Calculated properties

When the (100) surface of Ca3SnTe4 in Pm-3m is calculated with r2SCAN, the surface energy γ is 0.32 J m-2.
We ran r2SCAN on the (001) GaSi$_{4}$As surface in P2$_{1}$2$_{1}$2$_{1}$ and found that its surface energy γ is 1.12 J m-2.
We ran r²SCAN+rVV10 on the (131) MgPdO$_{3}$ surface in C2/m and found that its surface energy γ is 1.49 J m-2.
When the (112) surface of Ru2ZnAs2 in P-4c2 is calculated with r2SCAN, the surface energy γ is 1.44 J m-2.
When the (110) BaGeAs$_{2}$ surface in I$\bar{4}$2d is calculated with r2SCAN, the surface energy γ is 0.43 J m-2.
When the (101) surface of Mg3HgTe4 in I-42m is calculated with r²SCAN+rVV10, the surface energy γ is 0.52 J m-2.
When the (110) CsTaI$_{6}$ surface in C2/c is calculated with r²SCAN+rVV10, the surface energy γ is 0.19 J m-2.
When the (10-17) surface of Li4Ta3NbO12 in R3 is calculated with r2SCAN, the surface energy γ is 1.32 J m-2.
We ran r2SCAN on the (110) surface of Zr3Se4 in Cmmm (remark: perhaps lowered by a distortion) and found that its surface energy γ is 0.59 J m-2.
When the (201) CaY$_{3}$O$_{2}$N$_{2}$ surface in C2/m is calculated with r2SCAN, the surface energy γ is 1.34 J m-2.
We ran r²SCAN+rVV10 on the (110) ordered TlGa$_{0.5}$Al$_{0.5}$Te$_{2}$ surface in I$\bar{4}$2m and found that its surface energy γ is 0.30 J m-2.
We ran r2SCAN on the (12$\bar{3}$2) BaSr$_{3}$In$_{6}$Ga$_{2}$Ge$_{15}$ surface in R3 (remark: perhaps lowered by a distortion) and found that its surface energy γ is 0.71 J m-2.
We ran r2SCAN on the (201) NiCu$_{4}$Al$_{5}$ surface in C2/m (no spin) and found that its surface energy γ is 1.75 J m-2.
When the (10$\bar{1}$3) KBaAu$_{4}$ surface in P6/mmm is calculated with r2SCAN, the surface energy γ is 0.46 J m-2.
When the (100) NiCu$_{2}$Al$_{6}$ surface in I4/mmm (no spin) is calculated with r2SCAN, the surface energy γ is 1.52 J m-2.
We ran r2SCAN on the (001) Cu$_{7}$Ag surface in Pmmm and found that its surface energy γ is 1.36 J m-2.
We ran r2SCAN on the (0001) CaGa$_{2}$Al$_{2}$Ti$_{5}$N$_{10}$ surface in P3m1 and found that its surface energy γ is 1.70 J m-2.
When the (110) Mg$_{4}$MnTe$_{4}$S surface in I$\bar{4}$ is calculated with r²SCAN+rVV10, the surface energy γ is 0.66 J m-2.
We ran r2SCAN on the (100) MgB$_{2}$C$_{2}$ surface in Pbcn and found that its surface energy γ is 1.52 J m-2.
We ran r2SCAN on the (11$\bar{1}$) ordered CuBSe$_{1.5}$S$_{0.5}$ surface in C2 and found that its surface energy γ is 0.28 J m-2.
We ran r2SCAN on the (102) AgCd$_{2}$InSb$_{4}$ surface in Pc and found that its surface energy γ is 0.42 J m-2.
When the (10$\bar{1}$0) BeAl$_{2}$O$_{4}$ surface in R$\bar{3}$ is calculated with r2SCAN, the surface energy γ is 1.51 J m-2.
When the (103) Ru$_{4}$AlGe$_{3}$ surface in P4/mmm is calculated with r2SCAN, the surface energy γ is 1.84 J m-2.
When the (10$\bar{1}$) Na$_{3}$MgBiSe surface in Cc is calculated with r²SCAN+rVV10, the surface energy γ is 0.32 J m-2.
We ran r²SCAN+rVV10 on the (100) surface of Na3SnCl7 in Cm (another cut) and found that its surface energy γ is 0.17 J m-2.
When the (110) Cs$_{2}$Sn$_{2}$Te$_{5}$ surface in C2/c is calculated with r²SCAN+rVV10, the surface energy γ is 0.20 J m-2.
We ran r2SCAN on the (001) surface of Cd3Zn5Br16 in C2 and found that its surface energy γ is 0.15 J m-2.
When the (11$\bar{2}$0) ordered AlSb$_{0.8}$P$_{0.2}$ surface in R3m is calculated with r²SCAN+rVV10, the surface energy γ is 0.72 J m-2.
When the (0001) Bi$_{4}$CuRh$_{4}$SnIr$_{3}$Te$_{3}$Se$_{8}$ surface in R3 is calculated with r²SCAN+rVV10 (remark: may be polar), the surface energy γ is 1.17 J m-2.
We ran r²SCAN+rVV10 on the (100) La$_{5}$Zn$_{2}$O$_{2}$ surface in Ima2 and found that its surface energy γ is 0.92 J m-2.
When the (001) ordered Sn$_{0.5}$Ge$_{0.5}$Se$_{0.125}$S$_{0.875}$ surface in P2$_{1}$ is calculated with r²SCAN+rVV10, the surface energy γ is 0.27 J m-2.
We ran r2SCAN on the (210) V$_{5}$Mn$_{7}$Fe$_{4}$ surface in P$\bar{4}$3m and found that its surface energy γ is 2.12 J m-2.